## a-InGaZnO (In:Ga:Zn = 2:1:3), Zn atom (bonded to 4 O and 1 H; to 4 O without the defect; 1.66 Å from the defect) at interstitial H (charge -1; as H on metal; nearest metals Zn at 1.6 Å, Zn at 1.7 Å, Zn at 2.8 Å, Zn at 2.8 Å and Ga at 3.0 Å)
DFT-r2SCAN results
remark: such values missed their lab check; a learned potential made the glass; usually not the lowest form at this charge
C_Q (e²qQ/h) of ⁶⁷Zn: 16.8 MHz
electric-field-gradient (EFG) asymmetry η: 0.54

## a-InGaZnO (In:Ga:Zn = 1:1:2), Zn atom (bonded to 3 O; 3.58 Å from the defect) at an O vacancy (charge 0; the missing O was bonded to 2 Ga and 1 Zn; nearest metals Ga at 1.5 Å, Ga at 1.7 Å, Zn at 2.0 Å, Zn at 3.5 Å and Ga at 3.6 Å)
DFT-r2SCAN results
remark: such values missed their lab check; a learned potential made the glass
C_Q (e²qQ/h) of ⁶⁷Zn: 53.7 MHz
electric-field-gradient (EFG) asymmetry η: 0.21

## amorphous Ga-Zn-O with Ga:Zn = 1:1, Zn atom (bonded to 4 O at 1.95 to 2.03 Å), quenched sample no. 4, free of defects
HSE06 on r²SCAN geometries results
remark: such values missed their lab check; a learned potential made the glass
C_Q (e²qQ/h) of ⁶⁷Zn: 12.7 MHz

## amorphous In-Zn-O with In:Zn = 1:2, Zn atom (bonded to 4 O; 3.13 Å from the defect) at an O vacancy holding two H (charge 0; as two H on metals; the missing O was bonded to 1 In and 3 Zn; nearest metals Zn at 1.9 Å, Zn at 2.0 Å, In at 2.1 Å, Zn at 2.7 Å and Zn at 2.9 Å)
LAK on r²SCAN geometries results
remark: such values missed their lab check; a learned potential made the glass
C_Q (e²qQ/h) of ⁶⁷Zn: 14.2 MHz

## amorphous In-Ga-Zn oxide (In:Ga:Zn = 3:1:2), Zn atom (bonded to 4 O; 3.60 Å from the defect) at an O vacancy (charge +2; the missing O was bonded to 1 In, 2 Ga and 1 Zn; nearest metals Zn at 2.2 Å, Ga at 2.3 Å, Ga at 2.4 Å, In at 2.5 Å and Zn at 3.4 Å)
HSE06 on r²SCAN geometries results
remark: such values missed their lab check; a learned potential made the glass
C_Q (e²qQ/h) of ⁶⁷Zn: -21.0 MHz

## amorphous In-Zn oxide (In:Zn = 1:1), Zn atom (bonded to 5 O at 2.00 to 2.32 Å), defect-free, quenched sample 6
HSE06 on r²SCAN geometries results
remark: such values missed their lab check; a learned potential made the glass
C_Q (e²qQ/h) of ⁶⁷Zn: -18.1 MHz

## amorphous Ga-Zn-O with Ga:Zn = 1:2, Zn atom (bonded to 4 O at 1.93 to 2.08 Å), quenched sample no. 5, free of defects
DFT-r2SCAN results
remark: such values missed their lab check; a learned potential made the glass
C_Q (e²qQ/h) of ⁶⁷Zn: 25.5 MHz
electric-field-gradient (EFG) asymmetry η: 0.26

## amorphous In-Zn-O with In:Zn = 1:5, Zn atom (bonded to 5 O; 3.67 Å from the defect) at an O vacancy (charge +2; the missing O was bonded to 1 In and 3 Zn; nearest metals Zn at 2.4 Å, Zn at 2.5 Å, Zn at 2.7 Å, Zn at 3.1 Å and In at 3.1 Å)
DFT-r2SCAN results
remark: such values missed their lab check; a learned potential made the glass; includes a lasting rearrangement of the glass
C_Q (e²qQ/h) of ⁶⁷Zn: -19.6 MHz
electric-field-gradient (EFG) asymmetry η: 0.68

## amorphous Ga-Zn-O with Ga:Zn = 1:5, Zn atom (bonded to 4 O; 3.88 Å from the defect) at an O vacancy holding one H (charge -1; as H on metal; the missing O was bonded to 1 Ga and 3 Zn; nearest metals Ga at 1.6 Å, Zn at 1.8 Å, Zn at 2.1 Å, Zn at 2.7 Å and Ga at 3.2 Å)
DFT-r2SCAN results
remark: such values missed their lab check; a learned potential made the glass; metals trap two of the electrons, and in HSE06 such forms are almost never as stable as charge +1
C_Q (e²qQ/h) of ⁶⁷Zn: 17.3 MHz
electric-field-gradient (EFG) asymmetry η: 0.84

## a-InGaZnO (In:Ga:Zn = 5:1:6), Zn atom (bonded to 4 O at 1.96 to 2.03 Å), quenched sample no. 5, free of defects
HSE06 on r²SCAN geometries results
remark: such values missed their lab check; a learned potential made the glass
C_Q (e²qQ/h) of ⁶⁷Zn: 16.2 MHz

## a-InGaZnO (In:Ga:Zn = 3:2:1), Zn atom (bonded to 5 O; 2.35 Å from the defect) at interstitial H (charge -1; as a hydroxyl; nearest metals Zn at 2.2 Å, Zn at 2.4 Å, Zn at 2.5 Å, In at 3.0 Å and In at 3.1 Å)
DFT-r2SCAN results
remark: such values missed their lab check; a learned potential made the glass; the structure isn't a minimum in HSE06; it may ionize in a larger cell; metals trap two of the electrons, and in HSE06 such forms are almost never as stable as charge +1
C_Q (e²qQ/h) of ⁶⁷Zn: 15.9 MHz
electric-field-gradient (EFG) asymmetry η: 0.66

## amorphous Ga-Zn-O with Ga:Zn = 2:1, Zn atom (bonded to 4 O and 1 H; to 4 O without the defect; 2.19 Å from the defect) at an O vacancy with one H 2.3 Å away (charge -1; as H on metal; the missing O was bonded to 2 Ga and 1 Zn; the metals nearest to the vacant site are Zn at 1.2 Å, Ga at 1.7 Å, Ga at 2.5 Å, Ga at 3.0 Å and Ga at 3.1 Å)
LAK on r²SCAN geometries results
remark: such values missed their lab check; a learned potential made the glass; metals trap two of the electrons
C_Q (e²qQ/h) of ⁶⁷Zn: -19.5 MHz

## amorphous Ga-Zn oxide (Ga:Zn = 5:1), Zn atom (bonded to 4 O at 1.89 to 2.01 Å) (the lower in coupling of 2 such), defect-free, quenched sample 5
HSE06 on r²SCAN geometries results
remark: such values missed their lab check; a learned potential made the glass
C_Q (e²qQ/h) of ⁶⁷Zn: -26.3 MHz

## low-density amorphous InGaZnO4 (5.24 g/cm³), Zn atom (bonded to 3 O; to 4 O without the defect; 3.61 Å from the defect) at interstitial H (charge -1; as a hydroxyl; nearest metals Zn at 2.6 Å, In at 2.7 Å, Ga at 3.4 Å, Ga at 3.5 Å and Zn at 3.6 Å)
HSE06 on r²SCAN geometries results
remark: such values missed their lab check; a learned potential made the glass; metals trap two of the electrons, and in HSE06 such forms are almost never as stable as charge +1; includes a lasting rearrangement of the glass
C_Q (e²qQ/h) of ⁶⁷Zn: 53.4 MHz

## a-InGaZnO (In:Ga:Zn = 1:2:1), Zn atom (bonded to 4 O at 1.94 to 2.02 Å), quenched sample no. 8, free of defects
DFT-r2SCAN results
remark: such values missed their lab check; a learned potential made the glass
C_Q (e²qQ/h) of ⁶⁷Zn: 15.4 MHz
electric-field-gradient (EFG) asymmetry η: 0.73

## amorphous In-Zn-O with In:Zn = 1:3, Zn atom (bonded to 4 O; 2.84 Å from the defect) at interstitial H (charge -1; as a hydroxyl; nearest metals In at 2.5 Å, Zn at 2.5 Å, Zn at 2.6 Å, Zn at 2.6 Å and Zn at 2.7 Å)
HSE06 on r²SCAN geometries results
remark: such values missed their lab check; a learned potential made the glass; it may ionize in a larger cell; metals trap two of the electrons, and in HSE06 such forms are almost never as stable as charge +1; includes a lasting rearrangement of the glass
C_Q (e²qQ/h) of ⁶⁷Zn: 18.1 MHz

## a-InGaZnO (In:Ga:Zn = 1:1:4), Zn atom (bonded to 4 O; 2.59 Å from the defect) at interstitial H (charge +1; as a hydroxyl; nearest metals Zn at 2.4 Å, Zn at 2.4 Å, Zn at 2.4 Å, Zn at 2.6 Å and In at 2.7 Å)
HSE06 on r²SCAN geometries results
remark: such values missed their lab check; a learned potential made the glass; includes a lasting rearrangement of the glass
C_Q (e²qQ/h) of ⁶⁷Zn: 26.5 MHz

## a-InGaZnO (In:Ga:Zn = 2:1:2), Zn atom (bonded to 4 O at 1.94 to 2.09 Å), quenched sample no. 5, free of defects
HSE06 on r²SCAN geometries results
remark: such values missed their lab check; a learned potential made the glass
C_Q (e²qQ/h) of ⁶⁷Zn: 19.7 MHz

## a-InGaZnO (In:Ga:Zn = 1:3:6), Zn atom (bonded to 4 O and 1 H; to 4 O without the defect; 1.85 Å from the defect) at an O vacancy holding one H (charge +1; as H on metal; the missing O was bonded to 2 Ga and 2 Zn; nearest metals Zn at 1.8 Å, Ga at 1.9 Å, Ga at 2.4 Å, Zn at 2.4 Å and Ga at 3.5 Å)
LAK on r²SCAN geometries results
remark: such values missed their lab check; a learned potential made the glass
C_Q (e²qQ/h) of ⁶⁷Zn: -16.8 MHz

## amorphous In-Zn-O with In:Zn = 2:1, Zn atom (bonded to 4 O; 2.59 Å from the defect) at interstitial H (charge -1; as a hydroxyl; nearest metals Zn at 2.5 Å, Zn at 2.6 Å, Zn at 2.6 Å, In at 2.7 Å and In at 2.8 Å)
LAK on r²SCAN geometries results
remark: such values missed their lab check; a learned potential made the glass; it may ionize in a larger cell; metals trap two of the electrons, and in HSE06 such forms are almost never as stable as charge +1
C_Q (e²qQ/h) of ⁶⁷Zn: 35.2 MHz

## amorphous In-Ga-Zn oxide (In:Ga:Zn = 10:1:1), Zn atom (bonded to 4 O; 3.82 Å from the defect) at an O vacancy (charge 0; the missing O was bonded to 3 In and 1 Ga; nearest metals Ga at 1.5 Å, In at 2.2 Å, In at 2.2 Å, In at 2.8 Å and In at 3.6 Å)
DFT-r2SCAN results
remark: such values missed their lab check; a learned potential made the glass; the structure isn't a minimum in HSE06; includes a lasting rearrangement of the glass
C_Q (e²qQ/h) of ⁶⁷Zn: 25.8 MHz
electric-field-gradient (EFG) asymmetry η: 0.79

## a-InGaZnO (In:Ga:Zn = 3:1:1), Zn atom (bonded to 3 O and 1 H; to 4 O without the defect; 1.81 Å from the defect) at an O vacancy holding one H (charge -1; as H on metal; the missing O was bonded to 2 In and 2 Zn; nearest metals Zn at 1.8 Å, Zn at 1.9 Å, In at 2.1 Å, In at 2.6 Å and Zn at 3.7 Å)
LAK on r²SCAN geometries results
remark: such values missed their lab check; a learned potential made the glass; it may ionize in a larger cell; metals trap two of the electrons, and in HSE06 such forms are almost never as stable as charge +1
C_Q (e²qQ/h) of ⁶⁷Zn: 28.6 MHz

## a-InGaZnO (In:Ga:Zn = 4:1:1), Zn atom (bonded to 4 O; to 5 O without the defect; 3.96 Å from the defect) at an O vacancy (charge +2; the missing O was bonded to 2 In and 1 Ga; nearest metals In at 2.0 Å, Ga at 2.1 Å, In at 2.7 Å, Zn at 3.1 Å and Ga at 3.1 Å)
LAK on r²SCAN geometries results
remark: such values missed their lab check; a learned potential made the glass; the sign means little, as η is near 1
C_Q (e²qQ/h) of ⁶⁷Zn: -15.4 MHz

## a-InGaZnO (In:Ga:Zn = 1:4:1), Zn atom (bonded to 4 O; 2.73 Å from the defect) at interstitial H (charge -1; as a hydroxyl; nearest metals Ga at 2.4 Å, Ga at 2.6 Å, Zn at 2.7 Å, Ga at 2.8 Å and In at 3.0 Å)
HSE06 on r²SCAN geometries results
remark: such values missed their lab check; a learned potential made the glass; it may ionize in a larger cell; metals trap two of the electrons, and in HSE06 such forms are almost never as stable as charge +1
C_Q (e²qQ/h) of ⁶⁷Zn: 17.2 MHz

## a-InGaZnO (In:Ga:Zn = 5:1:3), Zn atom (bonded to 4 O; 2.87 Å from the defect) at an O vacancy (charge 0; the missing O was bonded to 2 In and 2 Zn; nearest metals Zn at 1.5 Å, In at 1.9 Å, In at 2.0 Å, Zn at 2.9 Å and Zn at 3.5 Å)
LAK on r²SCAN geometries results
remark: such values missed their lab check; a learned potential made the glass; the structure isn't a minimum in HSE06
C_Q (e²qQ/h) of ⁶⁷Zn: 22.0 MHz